Computed values

monoclinic HfO₂ (P2₁/c), vacancy–Nb defect pair (V_{O}–Nb_{Hf}), charge -1, spin 1, on the O site with 4 Hf at a mean 2.20 Å, about C1 symmetry, nucleus: Hf with 7 O at 2.04 to 2.26 Å, 3.41 Å from the atom with the most spin by PBEsol on HSE06 geometries -> ∫(ρ↑ − ρ↓) dV over the atom's Voronoi cell 0.014 electrons
4H-CSi, Ag-for-Si substitution (Ag_{Si}), 4H polytype, charge 0, spin 3/2, on the hexagonal site of Si, about C3v symmetry, nucleus: Si with 4 C at 1.85 to 1.89 Å, 3.13 Å from the atom with the most spin, mean of 3 alike by r²SCAN on HSE06 geometries -> ∫(ρ↑ − ρ↓) dV over the atom's Voronoi cell 0.010 electrons